First-principles data

Calculations on GaAlO3 (R3c) with PBE (remark: without LO-TO splitting) yield a highest phonon wavenumber at q = 0 (without LO–TO splitting) of 684 cm-1.
With rev-vdW-DF2, we obtain for In4Se3S (No. 156) (remark: doubtful: the gap is so narrow that the bands may be inverted) a harmonic mean of the directional hole effective masses of 0.091 m₀.
Calculations on BaMgMoWO8 (I-4) with PBEsol yield an average electron effective mass of 1.58 m₀.
With TPSS, we obtain for elpasolite Rb2NaAlF6 (Fm-3m) a formation energy of -3.18 eV per atom.
Calculations on Hf2RuN3 (P-3m1) with PBE yield a density of states within about 0.4 eV of the Fermi energy of 0.217 states/eV per atom.
Calculations on W2SSeTe2 (No. 156) (at 2 GPa) with rev-vdW-DF2 yield a cell volume per atom of 21.2 A^3/atom.
With PBE, we obtain for TaWC2 (No. 156) (-2.4% uniaxial strain along [1-100]) (remark: doubtful) a strain energy per atom of 2.806 meV atom⁻¹.
Calculations on CoTiNi2Ge4 (No. 6) with PBE (remark: doubtful: it includes the strain energy of another functional's geometry) yield a formation energy of -0.23 eV per atom.
With PBE, we obtain for Dy2O2Te (I4/mmm) (+1.5% biaxial strain in the (001) plane) a total magnetic moment per atom of 1.98 μB per atom.
Calculations on SiGe (Pm) with r2SCAN (remark: doubtful: it includes the strain energy of another functional's geometry) yield a formation energy of 0.02 eV per atom.
Calculations on wurtzite MgO (P63mc) (+1% biaxial strain in the (10-10) plane) with rigid-ion Morse (force field) yield a strain energy per atom of 0.790 meV atom⁻¹ and a direction-averaged in-plane stress σip (positive for tension) of 1.075 GPa.
With PBEsol, we obtain for CoMo (No. 221) a formation energy of 0.31 eV per atom.